{"formula": "cubic perovskite CsF3Hg", "sg": "Pm-3m, No. 221", "xc": "HSEsol", "calculated band gap [eV]": 2.29}
{"formula": "SrAl2Se2S2", "sg": "C2", "xc": "HSE06 hybrid DFT", "calculated band gap [eV]": 4.41}
{"formula": "hexagonal Co2Fe3Sc", "sg": "P6/mmm, No. 191", "xc": "DFT (PBE)", "calculated band gap [eV]": 0.00}
{"formula": "rhombohedral AsBiNa2O6", "sg": "R-3, No. 148", "xc": "HSE06 hybrid DFT", "calculated band gap [eV]": 1.57}
{"formula": "RhIr3Ge2Si2", "sg": "Pm", "xc": "r2SCAN meta-GGA", "calculated band gap [eV]": 0.00}
{"formula": "rhombohedral Ag3BiS3", "sg": "R-3, No. 148", "xc": "r²SCAN+D4", "calculated band gap [eV]": 0.95}
{"formula": "orthorhombic PtSnY2", "sg": "Pmn2_1, No. 31", "xc": "r2SCAN meta-GGA", "calculated band gap [eV]": 0.00}
{"formula": "ZnAl2Te4", "sg": "Fd-3m", "xc": "HSE06+D3", "calculated band gap [eV]": 1.18}